[DFT-r2SCAN] (100) ZrNb2N surface [P4/nmm], slab thickness = 8.2 Å: average nearest-neighbor distance ⟨d_NN⟩ = 2.287 Å, vertical distance between the film's topmost and bottommost nuclei = 6.691 Å, shortest nearest-neighbor distance = 1.967 Å
[DFT-r2SCAN] NiAgAl2 [P4/mmm], (110) surface, 6.1 Å film: average nearest-neighbor distance ⟨d_NN⟩ = 2.525 Å, vertical distance between the film's topmost and bottommost nuclei = 4.277 Å, shortest nearest-neighbor distance = 2.370 Å
[DFT-r2SCAN] (0001) IrRhPd surface [P-3m1], slab thickness = 13.3 Å: average nearest-neighbor distance ⟨d_NN⟩ = 2.683 Å, vertical distance between the film's topmost and bottommost nuclei = 11.03 Å, shortest nearest-neighbor distance = 2.665 Å
[DFT-PBEsol] TiNb, slab model of the (110) surface, ~14 Å thick, outermost Nb replaced by Fe: average nearest-neighbor distance ⟨d_NN⟩ = 2.583 Å, height difference Δz between the highest and lowest atoms = 10.96 Å, distance from a substituted site to the nearest host atom in the film = 2.353 Å